First-principles data

With GFN1-xTB (tight binding), we obtain for Pb₃CdTe₄ in R3̄m (under biaxial strain of +1.2% in the (0001) plane) an E(ε) − E(0) of 1.578 meV/atom and a ⟨σ_∥⟩ (tension positive) of 0.723 GPa.
Calculations on PbGeSi₄N₈ in I4̄ (strained +1.5% in shear between [100] and [001]) with r2SCAN yield an E(ε) − E(0) of 1.089 meV/atom and a τ of 2.324 GPa.
With HSE06, we obtain for MgCdZn₄O₆ in P3 (+3% biaxial (0001) strain at constant perpendicular cell length) (remark: doubtful: two programs disagree under PBEsol) an E(ε) − E(0) of 19.98 meV/atom.
Calculations on RuPd5 in C2/m (-0.8% uniaxial strain along [100]) with MACE-MPA-0 (machine-learned potential) yield an E(ε) − E(0) of 0.534 meV/atom and an applied uniaxial stress (σ > 0 for tension) of -1.416 GPa.
With PET-OMat-S (machine-learned potential), we obtain for stannite Cu₂CdGeTe₄ (+2% [001] uniaxial strain) an E(ε) − E(0) of 1.164 meV/atom and an applied uniaxial stress (σ > 0 for tension) of 0.634 GPa.
With PBEsol, we obtain for elpasolite Cs2NaYBr6 in Fm-3m (-0.8% biaxial strain in the (001) plane) an E(ε) − E(0) of 0.714 meV/atom and a ⟨σ_∥⟩ (tension positive) of -0.354 GPa.
Calculations on MnGaGe in P4/nmm (under biaxial strain of -1% in the (001) plane) with SevenNet-l3i5 (machine-learned potential) yield an E(ε) − E(0) of 1.401 meV/atom and a ⟨σ_∥⟩ (tension positive) of -1.507 GPa.
Calculations on BaSr₂Ti₃O₉ in P3̄m1 (+0.8% [112̄0] uniaxial strain) with PBEsol yield an E(ε) − E(0) of 0.620 meV/atom and an applied uniaxial stress (σ > 0 for tension) of 2.287 GPa.
Calculations on C₂H₄O₂SSe in Pc (-2% [010] uniaxial strain) with r2SCAN+D3(BJ) yield an E(ε) − E(0) of 0.334 meV/atom and an applied uniaxial stress (σ > 0 for tension) of -0.464 GPa.
With PBEsol, we obtain for AgCuCdSiTe₄ in I4̄ (under biaxial strain of +0.8% in the (001) plane) an E(ε) − E(0) of 0.439 meV/atom and a ⟨σ_∥⟩ (tension positive) of 0.406 GPa.
Calculations on IrGe in Pnma (strained +3.6% in shear between [100] and [001]) with SevenNet-0 (machine-learned potential) yield an E(ε) − E(0) of 2.766 meV/atom and a τ of 1.578 GPa.
With PET-MAD-S 1.6 (machine-learned potential), we obtain for ordered WGe₀.₅Sn₁.₅ in Cm (strained +6.75% in shear between [010] and [001]) an E(ε) − E(0) of 39.01 meV/atom and a τ of 10.06 GPa.
Calculations on Sc₄In₂GaN₇ in I4mm (+0.8% [001] uniaxial strain) with PBEsol yield an E(ε) − E(0) of 0.536 meV/atom and an applied uniaxial stress (σ > 0 for tension) of 2.011 GPa.
With r2SCAN, we obtain for BaSrAgBi in F4̄3m (under biaxial strain of +2% in the (111) plane) an E(ε) − E(0) of 4.483 meV/atom and a ⟨σ_∥⟩ (tension positive) of 1.085 GPa.
With PBEsol, we obtain for CaRh3Ge2 in P6/mmm (-2% uniaxial strain along [0001]) an E(ε) − E(0) of 5.186 meV/atom and an applied uniaxial stress (σ > 0 for tension) of -4.888 GPa.
With r2SCAN+D3(BJ), we obtain for laitakarite (Bi₄Se₃) (+1.2% [112̄0] uniaxial strain) an E(ε) − E(0) of 0.737 meV/atom and an applied uniaxial stress (σ > 0 for tension) of 0.640 GPa.
Calculations on zinc-blende SiGe in F-43m (-2.4% uniaxial strain along [001]) with PBEsol yield an E(ε) − E(0) of 4.120 meV/atom and an applied uniaxial stress (σ > 0 for tension) of -2.533 GPa.
Calculations on Mn₃FeCo₂Ni₆ in Pmm2 (under biaxial strain of +2% in the (001) plane) with PET-OMat-S (machine-learned potential) yield an E(ε) − E(0) of 9.247 meV/atom and a ⟨σ_∥⟩ (tension positive) of 6.362 GPa.
With rev-vdW-DF2, we obtain for LiCdI₃ in C2/m (+0.8% [100] uniaxial strain) an E(ε) − E(0) of 0.126 meV/atom and an applied uniaxial stress (σ > 0 for tension) of 0.137 GPa.
With BEEF-vdW, we obtain for Mg7Zn in P-6m2 (+1% uniaxial strain along [1-100], other dimensions held) an E(ε) − E(0) of 0.415 meV/atom and an applied uniaxial stress (σ > 0 for tension) of 0.717 GPa.
Calculations on MoGe₂ in P6₂22 (+1.5% biaxial (0001) strain at constant perpendicular cell length) with r2SCAN yield an E(ε) − E(0) of 7.769 meV/atom and a ⟨σ_∥⟩ (tension positive) of 5.266 GPa.
With MACE-MPA-0+D3(BJ) (machine-learned potential), we obtain for ordered Al₀.₅Ga₀.₅N in P3m1 ([0001] axis strained by +2.4%, remaining dimensions unchanged) an E(ε) − E(0) of 7.373 meV/atom and an applied uniaxial stress (σ > 0 for tension) of 8.937 GPa.
Calculations on Co₃Ni in P6̄m2 (under biaxial strain of -0.5% in the (0001) plane) with PET-OMat-S (machine-learned potential) yield an E(ε) − E(0) of 0.655 meV/atom and a ⟨σ_∥⟩ (tension positive) of -1.956 GPa.
With GFN1-xTB (tight binding), we obtain for In₃Al₂P₃As₂ in R3m (under biaxial strain of -2.4% in the (0001) plane) an E(ε) − E(0) of 10.19 meV/atom and a ⟨σ_∥⟩ (tension positive) of -2.822 GPa.